First-principles data

| Crystal | Space group | System | Theory | Remark | Result |
|---|---|---|---|---|---|
| monoclinic Ca2MnSbO6 | P2_1/m | - | r²SCAN+U | - | energy above hull 14 meV/atom; density 4.97 g/cm³; formation energy with spin-orbit coupling -2.525 eV/atom |
| orthorhombic TmNiGe2(131) slab | Cmcm | Ni termination above Ge | DFT-r2SCAN | - | outer atoms move out from slab middle (Ni) -0.37 Å |
| rhombohedral MgCN2 | R-3m | - | DFT-r2SCAN | - | energy above hull 0.0 meV/atom; cohesive energy 5.48 eV/atom; density 2.46 g/cm³ |
| orthorhombic Cd3TeS2 | Fdd2 | substitutional fluorine impurity at the sulfur site, site 8a at 0 0 0.64 | DFT-HSE06 | - | transition level above valence band (+1/0) 1.65 eV; transition level below conduction band (+1/0) 0.02 eV |
| Rb2NaHoF6 | I4/m | Na on Rb's site, in the growth that favours it most | r²SCAN with HSE06 band edges | - | formation energy with Fermi level at valence band top (charge +1) -1.27 eV; formation energy with Fermi level at valence band top (charge 0) 0.85 eV; formation energy with Fermi level at valence band top (charge -1) 9.42 eV; formation energy with Fermi level at valence band top (charge -2) 18.45 eV |
| chalcopyrite AgGaSe2(110) slab | I-42d | Se termination above AgGa, from the bulk band edges | DFT-HSE06 | - | ionization potential 6.0 eV |
| rock-salt CdS | Fm-3m | Cl on S's site, in the growth that favours it most | r²SCAN with HSE06 band edges | Its formation energy is below zero at every Fermi level, so either the crystal takes up this defect in bulk, or a competing phase that would limit it isn't listed | formation energy with Fermi level at valence band top (charge +1) -1.35 eV; formation energy with Fermi level at valence band top (charge 0) -0.12 eV |
| Ba3Y2Cu2PtO10 | C2/m | (001) surface, ending in half a plane of O over Cu, from the bulk band edges | DFT-r2SCAN | - | electron affinity 3.7 eV |
| orthorhombic Ag2Zr(SeO3)2F2 | Cmce | zirconium vacancy, in equilibrium with the phases into which the crystal would decompose | r²SCAN with HSE06 band edges | further charges may be stable | formation energy with Fermi level in mid gap 2.49 eV |
| orthorhombic BaMn3(PO4)3(110) slab | Imma | a half-occupied layer of Mn termination above O | DFT-r2SCAN | - | tensile surface stress averaged over directions 0.5 N/m |
| Ca3Al2N4 | C2/c | La on Ca's site, site 8f at 0.12 0.36 0.55, in the growth that favours it most | r²SCAN with HSE06 band edges | further charges may be stable | formation energy with Fermi level at valence band top (charge +1) -1.67 eV |
| triclinic Ru3Al2Si3 | P-1 | native aluminum interstitial, in the growth that favours it most | r²SCAN with HSE06 band edges | further charges may be stable | formation energy with Fermi level in mid gap 3.04 eV |
| trigonal LiInMo3O8 | P3m1 | - | DFT-r2SCAN | - | computed least direct gap 1.73 eV |
| orthorhombic YF3 | Pnma | interstitial silicon diffusion, net charge 0 | DFT-HSE06 | - | migration barrier (along [0 1 0]) 0.56 eV |
| monoclinic PtN2S2 | C2/m | substitutional carbon impurity at the nitrogen site, in equilibrium with the phases into which the crystal would decompose | r²SCAN+rVV10 with HSE06 band edges | - | formation energy with Fermi level in mid gap 2.83 eV |
| corundum (Al2O3) | - | nitrogen–hafnium defect pair (N_O–Hf_Al) | DFT-HSE06 | - | metastable transition level above valence band (+3/+2) 0.41 eV; metastable transition level below conduction band (+3/+2) 7.70 eV |
| monoclinic La4PdO7 | C2/m | neutral palladium vacancy, Pd-rich | DFT-r2SCAN | Another defect let the crystal relax to a form that is 3 meV per atom lower, so the crystal is unstable at 0 K | unrelaxed formation energy 2.95 eV |
| tetragonal Li2CN2 | I4/mmm | nitrogen vacancy | r²SCAN with HSE06 band edges | - | zero phonon line (hole capture at charge 0) 3.66 eV; relaxation energy (hole capture at charge 0) 1.23 eV; mean phonon energy (hole capture at charge 0) 129 meV; lower bound on the Huang Rhys factor (hole capture at charge 0) 9.5; classical barrier to nonradiative capture (hole capture at charge 0) 1.21 eV; emission peak if radiative (hole capture at charge 0) 2.44 eV |
| tetragonal Ba4AuGa(101) slab | P4/mmm | a half-occupied layer of AuGa termination above 2 Ba | r²SCAN+rVV10 | - | tensile surface stress averaged over directions -0.2 N/m |
| Sr2GeO4 | P21/c | Sr migration by the vacancy mechanism, charge: 2, path: the easiest | HSE06 on a learned potential's paths | - | migration barrier 1.65 eV |
| rhombohedral RbYS2(0001) slab | R-3m | a half-occupied layer of Rb termination above S | r²SCAN+rVV10 | - | tensile surface stress averaged over directions 0.0 N/m |
| orthorhombic LaCuHf2N4 | Cmcm | hafnium vacancy | r²SCAN with HSE06 band edges | - | transition level above valence band (-3/-4) 0.91 eV; transition level below conduction band (-3/-4) 0.09 eV |
| Ba2As2S5 | Pca21 | (100) surface, ending in S (out of AsS) over As (out of AsS) and S, from the bulk band edges | r²SCAN+rVV10 | - | ionization potential 5.5 eV |
| monoclinic ZrO2 | P21/c | La on Zr's site next to Y on Zr's site | PBE0 | the host may rearrange around La_Zr–Y_Zr(+2); the host may rearrange around La_Zr(+1); the host may rearrange around Y_Zr(+1) | binding energy (positive if they attract) (La_Zr(+1) + Y_Zr(+1) → La_Zr–Y_Zr(+2)) 1.00 eV |
| MgSnN2 | Pna21 | (010) surface, ending in MgSnN2 over MgSnN2, pattern: 1 of 2 that end so | DFT-r2SCAN | - | surface energy 1.8 J/m² |
| monoclinic Pr(SO4)Cl(010) slab | P2_1/c | Pr termination above O, from the bulk band edges | DFT-HSE06 | 4f levels left out | electron affinity 1.0 eV |
| orthorhombic AgInSeS(101) slab | I2_12_12_1 | Ag termination above S, from the bulk band edges | r²SCAN+rVV10 | - | ionization potential 5.7 eV |
| Zr0.25Y0.75B12 | Fm-3m | randomly substituted solid solution | DFT-r2SCAN | - | volume 8 Å³ per atom |
| orthorhombic BaYCuSe3(010) slab | Cmcm | a half-occupied layer of Ba termination above a half-occupied layer of Ba and 2 Se, from the bulk band edges | DFT-HSE06 | - | electron affinity 0.9 eV |
| orthorhombic Cu7Ag(001) slab | Pmmm | Cu termination above Cu, Cu, Cu, Cu, Cu and Cu and, on the other side, Ag termination above Cu | DFT-r2SCAN | - | mean surface energy 1.36 J/m²; mean tensile surface stress averaged over directions 1.8 N/m |
| beta-TeO2(001) slab | - | a half-occupied layer of Te termination above a half-occupied layer of O, a half-occupied layer of O, a half-occupied layer of Te and Te, from the bulk band edges | r²SCAN+rVV10 | - | ionization potential 5.4 eV |
| InP | - | phosphorus–indium divacancy (V_P–V_In) | DFT-HSE06 | shallow levels aren't counted | highest stable charge 1 e; lowest stable charge -2 e |